HSE06 predicts that HgMgCd4Se4Te2 (space group Pmm2) has a computed smallest direct gap of 1.123 eV. PBEsol gives silver thioarsenate (space group Pmn2_1) (at 0.5 GPa) a computed smallest direct gap of 0.286 eV. HSE06 predicts that Al5InAs3P3 (space group P3m1) (at 6 GPa) has a computed smallest direct gap of 2.192 eV. HSE06 predicts that GaZnAgSe3 (space group Cm) (uniaxial [010] strain of +1.5%) has a computed smallest direct gap of 1.089 eV, an energy relative to the unstrained cell of 1.052 meV/atom and a uniaxial stress, positive in tension of 0.916 GPa. WC gives Ru2Al3Ga (space group C2) (remark: doubtful: the gap is so narrow that the bands may be crossed or inverted) a computed smallest direct gap of 1.090 eV. When unstrained CdSe (P63mc) is measured, the hole mass is 0.6 m_e (density-of-states). When unstrained CdSe (sphalerite, F-43m) is measured, the band gap is 1.7 eV (300 K, direct). HSE06 gives zinc-blende CdSe (space group F-43m) (+2.4% biaxial strain in the (110) plane) a computed smallest direct gap of 1.284 eV, a hole mass (harmonic mean over directions) of 0.271 m_e, an energy relative to the unstrained cell of 8.000 meV/atom and a mean in-plane stress, positive in tension of 1.911 GPa. r²SCAN gives Ga4CdP4Se (space group R3m) a computed smallest direct gap of 1.670 eV. HSE06 gives Rb2AgBiF6 (space group Fm-3m) a computed smallest direct gap of 4.963 eV and a median energy of the optical transitions of 12.15 eV. GW (G0W0 from PBE) gives CsTlNaYCl6 (space group F-43m) a computed smallest direct gap of 6.618 eV. HSE06+D3 gives carbon dioxide (space group Pbcn) (at 2 GPa) a computed smallest direct gap of 8.479 eV. DD-PBE0 predicts that CClN (space group I4mm) (at 4.5 GPa) has a computed smallest direct gap of 7.821 eV. PBEsol gives HfMnIrGe (space group F-43m) (on the lattice of TiMnIrGe) a computed smallest direct gap of 0.470 eV. HISS gives AlIn6PSb6 (space group Imm2) (in the Ga6AlPSb6 lattice) a computed smallest direct gap of 0.725 eV. r²SCAN gives a sheet of WS2 (-1% biaxial strain in its plane) a computed smallest direct gap of 2.070 eV. r²SCAN predicts that AlAgMgSe3 (space group Cm) (uniaxial [010] strain of -1%) has a computed smallest direct gap of 1.451 eV. HSE06 gives CaB2O4 (space group Cccm) a computed smallest direct gap of 7.451 eV and a hole mass (harmonic mean over directions) of 1.315 m_e. WC predicts that V2SnBaO8 (space group P-3m1) has a computed smallest direct gap of 3.201 eV. LDA gives MgPb4Se2Te3 (space group I4mm) a computed smallest direct gap of 0.450 eV. MS-PBEl predicts that Sn3Ge3S2Te4 (space group Pm) (remark: doubtful: the gap is so narrow that the bands may be crossed or inverted) has a computed smallest direct gap of 0.210 eV. DD-RSH-CAM gives C2H2N4O12 (space group P21/c) (+2.4% biaxial strain in the (010) plane) a computed smallest direct gap of 9.562 eV. mBJ predicts that Ta3N5 (space group Cmcm) (-1.5% uniaxial strain along [100]) has a computed smallest direct gap of 2.439 eV. HSE06 predicts that Al2SSe2 (space group Cc) (uniaxial [001] strain of +1%) has a computed smallest direct gap of 3.695 eV, a hole mass (harmonic mean over directions) of 1.615 m_e, an energy relative to the unstrained cell of 0.531 meV/atom and a uniaxial stress, positive in tension of 0.722 GPa. HSE06 gives half-Heusler PbNiTi a computed smallest direct gap of 1.516 eV and a hole mass (harmonic mean over directions) of 0.695 m_e. r²SCAN gives GaAl6P4As3 (space group R3m) (-1.6% equibiaxial strain in (0001)) a computed smallest direct gap of 2.340 eV.